First-principles data

## Ca2GaRhO5 [Cmc21]
r2SCAN results
electron density of states mass: 1.9 m_e
effective density of conduction states at 300 K: 6.5e+19 per cm³
distance to the next conduction band: 0.06 eV
hole mass: 5.9 m_e
hole density of states mass: 6.6 m_e
effective density of valence states at 300 K: 4.2e+20 per cm³

## La2Pt3AgAl4 [P-4m2]
r2SCAN results
plasma frequency: 4.23 eV
rms Fermi velocity: 4.44 ×10⁵ m/s
resistivity times mean free path: 13.1 ×10⁻¹⁶ Ω m²
lowest plasma frequency: 2.88 eV
highest plasma frequency: 4.76 eV
resistivity times mean free path along best axis: 10.3 ×10⁻¹⁶ Ω m²

## CuCrF5 [C2/m]
r2SCAN+U results
electron density of states mass: 12 m_e
effective density of conduction states at 300 K: 1e+21 per cm³
distance to the next conduction band of its spin: 1.73 eV
hole mass: 8.2 m_e
hole density of states mass: 12 m_e
effective density of valence states at 300 K: 1.1e+21 per cm³

## Rb2Ge3P3 [C2/m]
HSE06 results
calculated least direct gap: 2.09 eV
calculated band gap with spin-orbit coupling: 1.94 eV

## BaCuTeF [P4/nmm]
r2SCAN shifted to the HSE06 gap results
calculated onset above band gap: 0.70 eV
onset of direct absorption at 10 per μm: 3.37 eV
direct absorption at 589 nm: 0.14 per μm
efficiency of an ideal solar cell 0.5 μm thick by direct absorption: 8.3 %

## AuAlTe2 [P42/m]
r2SCAN+rVV10 results
bulk modulus: 15 GPa

## YZn8 [I4/mmm]
r2SCAN results
mean Bader basin volume (Y): 15.4 Å³
mean Bader basin volume (Zn): 16.2 Å³

## Ti3B2 [P4/mbm]
r2SCAN results
remark: metallic, and in good metals electrons carry most of the heat
electronic thermal conductivity by Wiedemann Franz at 300 K: 15 W/(m K)
bulk over shear modulus: 1.30
longitudinal sound speed: 8.82 km/s
transverse sound speed: 5.43 km/s
mean sound speed: 5.99 km/s
Debye temperature: 783 K
minimum lattice thermal conductivity: 2.1 W/(m K)